First-principles data

Within r2SCAN+rVV10, ZnInGa2As3Te in Pmn21 is found to have a net spin moment of 0.00 Bohr magnetons per atom. Within r2SCAN+U+rVV10, Co2ReO4(OH)3 in P-3 (remark: the magnetic order is undecided) is found to have a net spin moment of 0.46 Bohr magnetons per atom.